Computed values

Within DFT-PBEsol, a neutral silicon-on-carbon antisite ($\mathrm{Si_{C}}$) in Si$_3$CGe$_2$ (P3m1, #156) (supercell size: 24 atoms) is found to have a density of states within about 0.4 eV of the Fermi level of 0.128 states/eV per atom. Within DFT-PBEsol, the (100) ZrSiSe surface (P4/nmm, #129) (5.4 Å thick) is found to have a surface energy of 1.83 J/m2. Within DFT-r2SCAN, the (110) surface of PdSn4 (Ccce) (5.6 Å film) is found to have a mean distance to the nearest neighbour of 2.695 Å, a distance between the film's outermost nuclei of 4.622 Å and a shortest distance between two atoms of 2.674 Å. NiCo$_2$Al$_6$ (P$\bar{3}$1m, #162) was studied in MEAM (force field) (remark: doubtful: it relaxed to a cell whose proportions differ from the given one's by over 8%), where its shear modulus (Hill average) equals 39.20 GPa, its Young's modulus (Hill average) equals 106.0 GPa, its highest zone-centre vibration of the computed cell equals 406.0 cm⁻¹, its energy of mixing from Al2Ni and Al2Co in the P-3m1 structure equals 21.43 meV/atom, its Poisson's ratio (Hill average) equals 0.352 and its longitudinal speed of sound in a polycrystal equals 6.239 km/s. Within PET-OMat-S (machine-learned potential), FeMgF$_4$ (Cmmm, #65) is found to have a bulk modulus of 92 GPa. Within PBE+D3(BJ), a sheet of AlB3N4 is found to have a calculated band gap of 4.08 eV. Within rev-vdW-DF2, TiNbHfGeO$_8$ (P222, #16) (remark: doubtful: it includes the strain energy of another functional's geometry) is found to have an energy of formation of -2.82 eV/atom. the (010) TiSi2-type TiGe$_2$ surface (10.7 Å thick) was studied in DFT-PBEsol, where its mean distance to the nearest neighbour equals 2.594 Å, its distance between the film's outermost nuclei equals 9.742 Å and its shortest distance between two atoms equals 2.550 Å. A substitutional sulfur impurity at the fluorine site ($\mathrm{S_{F}}$) in LiF$_2$H (R$\bar{3}$m, #166) (site fraction 1/16) was studied in optB86b-vdW, where its net spin moment of the cell equals 1 μB and its largest spin moment on one atom equals 0.524 μB. PtCu2 (P21/m) was studied in DFT-r2SCAN, where its volume equals 13.0 Å³/atom. PdSe (P6$_3$/mmc, #194) was studied in AM05, where its density of states within about 0.4 eV of the Fermi level equals 0.532 states/eV per atom. Within DFT-HSE06, a two-dimensional crystal of 3R-MoS$_2$ (R3m, #160) (number of layers: 3) is found to have a calculated band gap of 1.54 eV. The (11-20) surface of GaAl3As4 (P-3m1) (7.5 Å film) was studied in DFT-PBEsol, where its mean distance to the nearest neighbour equals 2.577 Å, its distance between the film's outermost nuclei equals 6.898 Å and its shortest distance between two atoms equals 2.565 Å. BaNbO3 (P63/mmc) was studied in revTPSS (remark: doubtful: it includes the strain energy of another functional's geometry), where its energy of formation equals -2.69 eV/atom. Within DFT-r2SCAN, the (11-20) surface of NaYS2 (R-3m) (6.0 Å film) is found to have an electron affinity of 2.67 eV. Within DFT (LDA), a neutral Sb vacancy (site 1 of 3) in BiSb3Se3Te3 (Cm) (30-atom cell, from the pure elements) (remark: doubtful: it includes the strain energy of another functional's geometry) is found to have a defect formation energy of 2.02 eV. Within DFT-r2SCAN, a substitutional phosphorus impurity at the carbon site ($\mathrm{P_{C}}$) in Zr$_2$CS MAX phase (site fraction 1/8) is found to have a lattice constant a of 3.468 Å, a lattice constant c of 12.22 Å, a mean distance from the doped site to its 6 nearest neighbours of 2.493 Å and a change in volume per atom of 2.493 %. YAgIn (I4mm) was studied in DFT-PBE, where its lowest optical phonon at the zone centre (negative if imaginary) equals 97.73 cm⁻¹. Within SevenNet-0 (machine-learned potential), Cd substituting for Au in AuCuAl2 (P21/m) (1 in 8) is found to have a substitution energy of 1.00 eV. Within PET-OMat-S (machine-learned potential), a neutral vacant antimony site ($\mathrm{Va_{Sb}}$) (next to 3 Al and 1 Ga) in Al$_2$GaSb$_3$ (P3m1, #156) (24-atom supercell, elemental reference states) is found to have a defect formation energy of 3.01 eV. the (100) PbCaB4C4 surface (I422) (d_slab = 10.8 Å) was studied in DFT-PBE, where its surface energy equals 1.87 J/m2. Within DFT-PBE, ordered Zn$_{0.8}$Cd$_{0.2}$S$_{0.8}$Se$_{0.2}$ (Cm, #8) is found to have an energy of formation of -0.76 eV/atom. Within DFT-PBEsol, the (100) Al$_2$GaAs$_3$ surface (Imm2, #44) (4.0 Å thick) is found to have an electron affinity of 3.78 eV. Within DFT-PBE, the (001) rock-salt MgO surface (8.5 Å thick) is found to have a calculated smallest direct gap of 3.522 eV. When bulk MgO (rock-salt, Fm-3m) is measured, the band gap is 8.0 eV (approximate value). A neutral vacant antimony site ($\mathrm{Va_{Sb}}$) (5-fold site) in Cu$_2$SrSb$_2$ (P4/nmm, #129) (supercell size: 30 atoms) was studied in PBE+D3 (remark: doubtful), where its density of states within about 0.4 eV of the Fermi level equals 0.269 states/eV per atom. Within PET-OMat-S (machine-learned potential), the (110) ordered NiSi$_{0.5}$Ge$_{0.5}$ surface (Pmc2$_1$, #26) (8.7 Å thick) is found to have a surface energy of 1.22 J/m2. Within r2SCAN+D3(BJ), Sb substituting for S (site 5 of 7) in W3NbS7Se (P3m1) (14.3% Sb) is found to have a density of states within about 0.4 eV of the Fermi level of 0.344 states/eV per atom. Within DFT-PBE, a sheet of Cd2SbPS6 is found to have a calculated widest gap near the Fermi level of 1.481 eV and a calculated gap between filled and empty levels of 1.481 eV. Within rev-vdW-DF2, the neutral oxygen interstitial ($\mathrm{O_{i}}$) in ordered MoS$_{0.75}$Te$_{1.25}$ (P3m1, #156) (supercell size: 36 atoms) is found to have a largest shift of a host atom of 1.662 Å. Within PBEsol+D3, a substitutional antimony impurity at the tin site ($\mathrm{Sb_{Sn}}$) in SnSi$_5$C$_6$ (P3m1, #156) (site fraction 1/4) (remark: doubtful: it includes the strain energy of another functional's geometry) is found to have a substitution energy of 1.26 eV. The (100) surface of Pt3Au2Cu (C2/m) (8.5 Å film) was studied in DFT-PBEsol, where its surface energy equals 1.91 J/m2. the (11$\bar{2}$0) ordered Mg$_{0.75}$Zn$_{0.25}$S surface (P$\bar{6}$m2, #187) (10.6 Å thick) was studied in MACE-MPA-0 (machine-learned potential), where its surface energy equals 0.52 J/m2.